compound & space group & case & functional & remark & work function [eV] \\
\hline
monoclinic GaZn₈Ag₂ & C2/m & (001) surface, slab thickness = 6.3 Å & HSE06 & doubtful: the k-mesh, or the interpolation on it, may be too coarse & 4.27 \\
Y2Sc4Sn3O2 & I4/mmm & (101) surface, 12.8 Å film & HISS & - & 2.96 \\
tetragonal NiCeSb₂ & P4/nmm & (101) surface, slab thickness = 11.8 Å & PBEsol & - & 4.45 \\
Pt₅Rh & - & slab model of the (100) surface, film thickness ~10 Å & TM & - & 5.60 \\